Simulation summary

MgZnO2 (Pmc21) with Zr on 3.12% of the Mg sites (6.6×10²⁰ cm⁻³), ordered alloy, periodic array of neutral dopants, at the undoped r2SCAN lattice, no spin-orbit coupling by TASK on r2SCAN geometries (remark: not checked against measurements) -> Zr d second-lowest conduction-band level, mean energy relative to the valence band maximum 6.33 eV, E_min − E_VBM of the second-lowest Zr d level in the conduction band 6.04 eV, top of the next-to-lowest Zr d band inside the conduction band, referenced to the VBM 7.07 eV, electron filling of the second-lowest Zr d-derived level in the conduction band 0.0 %, share on Zr of the second-lowest Zr d level in the conduction band 43 %